DFT results

PBEsol on r2SCAN geometries run on Ni2Al3 (P-3m1), vacancy-mediated scandium diffusion, solute Sc substituted for Ni plus an Ni vacancy as the starting pair, whose minimum-energy configuration has Sc on the Al site, rich conditions bounded by the pure elements or by vacancies forming spontaneously, ignoring competing phases (remark: the same calculation in r2SCAN missed its lab check; may not be converged with the cell's size; an upper bound; diffusion in real samples may be far faster) finished: activation energy of diffusion with equilibrium vacancies, Ni-rich = 2.92 eV, activation energy of diffusion with equilibrium vacancies, Al-rich = 1.36 eV
r2SCAN meta-GGA run on vanadium(III) nitride (VN) (P-6m2), vacancy-mediated titanium diffusion, substitutional on the V site, paired with a V vacancy, chemical potentials limited by the elemental phases or spontaneous vacancy formation, competing compounds neglected (remark: this method missed its lab check; diffusion in real samples may be far faster) finished: activation energy of diffusion with equilibrium vacancies, V-rich = 6.77 eV, activation energy of diffusion with equilibrium vacancies, N-rich = 4.06 eV
PBEsol on r2SCAN geometries run on Ti2CN (I4_1/amd), vacancy-mediated niobium diffusion, atomically ordered alloy, impurity substituting for titanium and paired with a vacant titanium site (remark: the same calculation in r2SCAN missed its lab check; diffusion in real samples may be far faster) finished: equilibrium-vacancy diffusion activation energy with μ_Ti set to bulk Ti = 10.63 eV
r2SCAN meta-GGA run on tantalum(IV) carbide (TaC) (Fm-3m), vacancy-mediated iridium diffusion, at a C lattice site with a paired C vacancy, rich limits bounded by the pure elements or by spontaneously forming vacancies, no competing compounds included (remark: this method missed its lab check; diffusion in real samples may be far faster) finished: activation energy of diffusion with equilibrium vacancies, Ta-rich = 2.96 eV, activation energy of diffusion with equilibrium vacancies, C-rich = 3.59 eV
PBEsol on r2SCAN geometries run on tantalum(III) nitride (TaN) (P-6m2), vacancy-mediated bismuth diffusion, at a Ta lattice site with a paired Ta vacancy, rich limits bounded by the pure elements or by spontaneously forming vacancies, no competing compounds included (remark: the same calculation in r2SCAN missed its lab check; a structure wasn't relaxed in its final electronic state; diffusion in real samples may be far faster) finished: activation energy of diffusion with equilibrium vacancies, Ta-rich = 6.77 eV, activation energy of diffusion with equilibrium vacancies, N-rich = 4.11 eV
PBEsol on r2SCAN geometries run on ScAl (Pm-3m), vacancy-mediated cobalt diffusion, at a Sc lattice site with a paired Sc vacancy, rich limits bounded by the pure elements or by spontaneously forming vacancies, no competing compounds included (remark: the same calculation in r2SCAN missed its lab check; the whole cell distorts, so it may depend on the cell's size; may not be converged with the cell's size; diffusion in real samples may be far faster) finished: activation energy of diffusion with equilibrium vacancies, Sc-rich = 2.64 eV, activation energy of diffusion with equilibrium vacancies, Al-rich = 1.71 eV
r2SCAN meta-GGA run on NbC (Fm-3m), Pd migration by the vacancy mechanism, on C's site, paired with a vacancy of C, rich limits set by the pure elements or spontaneous vacancies, ignoring other compounds (remark: this method missed its lab check; diffusion in real samples may be far faster) finished: activation energy of diffusion with equilibrium vacancies, Nb-rich = 3.08 eV, activation energy of diffusion with equilibrium vacancies, C-rich = 3.15 eV
PBEsol on r2SCAN geometries run on Ti (P63/mmc), Ni migration by the vacancy mechanism, on Ti's site, paired with a vacancy of Ti (remark: the same calculation in r2SCAN missed its lab check on differences between solutes; a lower path may be missing) finished: diffusion activation energy at the equilibrium vacancy concentration = 2.95 eV, activation energy for diffusion with a frozen-in vacancy concentration = 0.73 eV
RPBE on r2SCAN geometries run on NiAl (Pm-3m), Hf migration by the vacancy mechanism, starting from Hf on Ni's site and a vacancy of Ni, whose lowest pair has Hf moved to Al's site, rich limits set by the pure elements or spontaneous vacancies, ignoring other compounds (remark: the same calculation in r2SCAN missed its lab check; an upper bound; diffusion in real samples may be far faster) finished: activation energy of diffusion with equilibrium vacancies, Ni-rich = 3.13 eV, activation energy of diffusion with equilibrium vacancies, Al-rich = 2.09 eV
optB86b-vdW on r2SCAN geometries run on cobalt disilicide (CoSi2) (Fm-3m), vacancy-mediated iridium diffusion, at a Co lattice site with a paired Co vacancy, rich limits bounded by the pure elements or by spontaneously forming vacancies, no competing compounds included (remark: the same calculation in r2SCAN missed its lab check; an upper bound; diffusion in real samples may be far faster) finished: activation energy of diffusion with equilibrium vacancies, Co-rich = 4.38 eV, activation energy of diffusion with equilibrium vacancies, Si-rich = 3.04 eV
r2SCAN meta-GGA run on hafnium(IV) carbide (HfC) (Fm-3m), vacancy-mediated zinc diffusion, at a Hf lattice site with a paired Hf vacancy, rich limits bounded by the pure elements or by spontaneously forming vacancies, no competing compounds included (remark: this method missed its lab check; diffusion in real samples may be far faster) finished: activation energy of diffusion with equilibrium vacancies, Hf-rich = 11.11 eV, activation energy of diffusion with equilibrium vacancies, C-rich = 9.67 eV
r2SCAN meta-GGA run on Ru2Al3 (I4/mmm), vacancy-mediated copper diffusion, at an Al lattice site with a paired Al vacancy, rich limits bounded by the pure elements or by spontaneously forming vacancies, no competing compounds included (remark: this method missed its lab check; an upper bound; diffusion in real samples may be far faster) finished: activation energy of diffusion with equilibrium vacancies, Ru-rich = 2.91 eV, activation energy of diffusion with equilibrium vacancies, Al-rich = 4.18 eV
RPBE on r2SCAN geometries run on iridium(IV) oxide (IrO2) (P4_2/mnm), vacancy-mediated bismuth diffusion, at an Ir lattice site with a paired Ir vacancy, rich limits bounded by the pure elements or by spontaneously forming vacancies, no competing compounds included (remark: the same calculation in r2SCAN missed its lab check; diffusion in real samples may be far faster) finished: activation energy of diffusion with equilibrium vacancies, Ir-rich = 5.89 eV, activation energy of diffusion with equilibrium vacancies, O-rich = 4.07 eV
r2SCAN meta-GGA run on columbium (Nb) (Im-3m), vacancy-mediated lithium diffusion, substitutional on the Nb site, paired with V_Nb (remark: this method missed its lab check on differences between solutes) finished: diffusion activation energy at the equilibrium vacancy concentration = 3.18 eV, activation energy for diffusion with a frozen-in vacancy concentration = 0.40 eV
PBEsol on r2SCAN geometries run on aluminium (Al) (Fm-3m), vacancy-mediated lithium diffusion, substitutional on the Al site, paired with V_Al (remark: the same calculation in r2SCAN missed its lab check on differences between solutes) finished: diffusion activation energy at the equilibrium vacancy concentration = 1.40 eV, activation energy for diffusion with a frozen-in vacancy concentration = 0.70 eV
RPBE on r2SCAN geometries run on trinickel silicide (Ni3Si) (Pm-3m), vacancy-mediated aluminum diffusion, at a Ni lattice site with a paired Ni vacancy, rich limits bounded by the pure elements or by spontaneously forming vacancies, no competing compounds included (remark: the same calculation in r2SCAN missed its lab check; an upper bound; diffusion in real samples may be far faster) finished: activation energy of diffusion with equilibrium vacancies, Ni-rich = 2.21 eV, activation energy of diffusion with equilibrium vacancies, Si-rich = 1.65 eV